DFT results

low-density a-SiO2 with one extra Al atom, q = 0, mean over supercells
functional: PBEsol on r2SCAN geometries
remark: not checked against measurements; the glass is a bond-switching model; a saddle is unconfirmed
migration energy barrier to a distance of 10 Å, referenced to the lowest site: 1.62 eV